{"compound": "Ga2SiS", "space_group": "I-42d", "method": "r2SCANh", "low-frequency dielectric constant": 13.2}
{"compound": "Tm6Pd2Al", "space_group": "Immm", "method": "r²SCAN", "remark": "4f levels left out", "calculated electronic band gap [eV]": 0.00}